formula & space group & system & theory & remark & result \\
\hline
baddeleyite-type NbNO(001) & P2$_{1}$/c, No. 14 & 5.1 Å film & PBE0@PBE & - & ionisation energy 7.91 eV \\
IrCoAl2 & P4/mmm & neutral Co vacancy, 32-atom cell, from the pure elements & PET-OMat-S (machine-learned potential) & - & energy of formation 1.17 eV \\
rhombohedral ordered SnS$_{1.75}$Se$_{0.25}$ & R3m, No. 160 & As$_{\mathrm{S}}$ defect (site 2 of 3), 7.14% As & HSE06 & - & calculated largest gap near E$_{F}$ 0.382 eV; calculated occupied-unoccupied gap 0.000 eV \\
rhombohedral SnSb$_{2}$S$_{2}$Te$_{2}$ & R-3m, No. 166 & - & LDA & doubtful: the average over energy may be far from the value at the Fermi level itself, and can even change the other way & average DOS within approximately ±0.4 eV of the Fermi level 0.352 states/eV per atom \\
HfZrS4 & C2/m & sheet, 1 layer & PBE & - & electron affinity (EA) 5.27 eV \\
ZrCu5 & F-43m & Ti substituting for Zr, 1 in 4 & PBEsol & - & average DOS within approximately ±0.4 eV of the Fermi level 0.498 states/eV per atom \\
tetragonal FeCo$_{2}$(001) & I4/mmm, No. 139 & 5.3 Å film & PBEsol & - & average DOS within approximately ±0.2 eV of the Fermi level 1.292 states/eV per atom; spin polarisation in the vicinity of the Fermi level -68.83 %; maximum local spin moment 2.471 μ_B \\
orthorhombic WMo$_{2}$Si$_{6}$(001) & C222, No. 21 & 13.2 Å film & PW91 & - & WF 4.23 eV \\